DFT results

Li₅La₃ (space group #123) / DFT-r2SCAN / net magnetic moment: 0.0 μB per atom
orthorhombic NaBF₄ / DFT-PBEsol / net magnetic moment: 0.0 μB per atom
AgAu₃Se₂ (space group #166) / r2SCAN+rVV10 / net magnetic moment: 0.0 μB per atom
half-Heusler MnNiSb (space group F-43m) / DFT-r2SCAN / net magnetic moment: 1.4 μB per atom [experimental value: saturation moment per atom = 1.33 μB (C1_b half-Heusler)]
FeNi2P2 (space group P3m1) / DFT-r2SCAN / net magnetic moment: 0.0 μB per atom
NaTaTe₂ (space group #194) / r2SCAN+rVV10 / net magnetic moment: 0.0 μB per atom
Ba₂CaTi₃O₉ (space group #25) / DFT (LDA) / net magnetic moment: 0.0 μB per atom
Ba2ZnAlGe2 (space group P-6m2) / DFT-PBE / net magnetic moment: 0.0 μB per atom
Rb₂AuBrF₈ (space group #71) / r2SCAN+rVV10 / net magnetic moment: 0.0 μB per atom
CuSe₂Br (space group #14) / r2SCAN+rVV10 / net magnetic moment: 0.0 μB per atom
KTl3SnS3 (space group Cc) / DFT-r2SCAN / net magnetic moment: 0.0 μB per atom
La₆IrIn₂ (space group #189) / DFT-PBEsol / net magnetic moment: 0.0 μB per atom
Sn2OS (space group P4/nmm) / r2SCAN+rVV10 / net magnetic moment: 0.0 μB per atom
HfSBr₂ (space group #71) / r2SCAN+rVV10 / net magnetic moment: 0.0 μB per atom
WNiOs2 (space group Cmcm) / DFT-r2SCAN / net magnetic moment: 0.0 μB per atom
CuSe₂ (space group #166) / DFT-PBEsol / net magnetic moment: 0.0 μB per atom
K2MgRuH6 (space group P-3m1) / rev-vdW-DF2 / net magnetic moment: 0.0 μB per atom
LaTeCl (space group #129) / r2SCAN+D4 / net magnetic moment: 0.0 μB per atom
LuCl₃ (space group #12) / r2SCAN+rVV10 / net magnetic moment: 0.0 μB per atom
LiMg2Tl (space group Fm-3m) / DFT-r2SCAN / net magnetic moment: 0.0 μB per atom
LaVTcB6 (space group Imm2) / DFT-r2SCAN / net magnetic moment: 0.0 μB per atom
GeF3 (space group P21) / PBE0 / net magnetic moment: 0.0 μB per atom
InZrTaN4 (space group Imma) / DFT-r2SCAN / net magnetic moment: 0.0 μB per atom
Ti₂AuBe₂ (space group #127) / DFT-r2SCAN / net magnetic moment: 0.0 μB per atom